Calculations on BiAlO3 (R3m) (biaxially strained by -1.5% in the (0001) plane) with mBJ yield a calculated band gap E_g of 3.94 eV.